La3Zn4Ge4 in Immm by DFT-r2SCAN => density 6.85 g/cm³, energy above competing phases -4 meV/atom, cohesive energy 3.71 eV/atom, states at Fermi level 0.33 per eV per atom
V7Pt in Im-3m by DFT-r2SCAN => density 8.59 g/cm³, energy above competing phases 38 meV/atom, cohesive energy 5.04 eV/atom, states at Fermi level 0.78 per eV per atom